Computed values

| formula | space group | functional | remark | lowest optical phonon frequency at Γ (imaginary shown as negative) [cm-1] |
|---|---|---|---|---|
| HfS<sub>2</sub>Br<sub>2</sub> | C2/m | PET-OMat-S+D3(BJ) (machine-learned potential) | - | 64.84 |
| Bi<sub>2</sub>AuPt | R-3m | PET-OMAD-S (machine-learned potential) | doubtful: it relaxed to a cell whose proportions differ from the given one's by over 8% | 61.43 |
| SnGa<sub>2</sub>Ca | Pnma | PET-OMAD-S (machine-learned potential) | - | 33.83 |
| Ga<sub>6</sub>Hf<sub>10</sub>N | P-31m | PBEsol | - | 34.90 |
| Al<sub>5</sub>Ni<sub>2</sub>Nb | I4/mmm | MACE-MPA-0 (machine-learned potential) | - | 136.6 |
| Y3Sc2InN6 | Cmmm | PBEsol | - | -103.1 |
| InCuAgMg | F-43m | PET-OMat-S (machine-learned potential) | - | 83.77 |
| HT-TiPtGe | Pnma | PBEsol | - | 60.25 |
| AuV<sub>4</sub>AsN<sub>2</sub> | P-6m2 | PBEsol | - | 74.76 |
| GaNb<sub>4</sub>Sb<sub>2</sub> | I4/mcm | PET-OMat-S (machine-learned potential) | - | 74.63 |
| Sn<sub>2</sub>BaTe<sub>3</sub> | P-3m1 | PET-OMat-S (machine-learned potential) | - | 21.23 |
| Cu<sub>2</sub>Sb<sub>2</sub>Se<sub>5</sub> | C2/m | rVV10 | - | 31.36 |